DFT results

Crystal, Space group, Case, Theory, Density of states within about 0.4 eV of the Fermi level [states/eV per atom]
TiNbCN, P4/mmm, -, AM05, 0.378
Pb₂PF, R3̄m, -, DFT (PBE), 0.062
cubic Laves phase Ir₂Ca, -, "neutral Ca monovacancy, simulation box of 24 atoms", DFT (PBEsol), 0.928
Hf4ZrN5, I4/mmm, "Sn substituting for Hf (site 2 of 2), 12.5% Sn", DFT (PBEsol), 0.307